## interstitial hydrogen in an a-HfO2 stack contacted on both sides by TiN(001) electrodes, 6.5 Å off the electrode's outermost plane at interface 1, located in a-HfO2, 8.6×10¹³ per cm²
HSE06 hybrid DFT results
remark: one site in one model
charge state at the electrode Fermi level: -1 e
Bader electrons gained by the electrode from the defect: -0.45
shortest bond distance from the H atom, to a neighboring Hf: 1.930 Å
charge state of the H atom by Bader charge partitioning: -0.59 e